compound	space group	functional	remark	energy of mixing from MgCdS2 and MgCdSe2 in the P3m1 structure [meV/atom]
Mg2Cd2SeS3	Cm	PBE+D3(BJ)	doubtful: it includes the strain energy of another functional's geometry	8.935
Mg₃Cd₃SeS₅	P31m	LAK	-	3.018